Calculated properties

## an O vacancy near the interface of amorphous Al2O3 on amorphous SiO2, 0.5 Å into the amorphous SiO2 from interface 1
TASK results
remark: one site in one model; the defect moves or rebonds away from this site; the same calculation in HSE06 missed its lab check
(0/-2) charge transition level above the a-Al2O3 VBM: 5.09 eV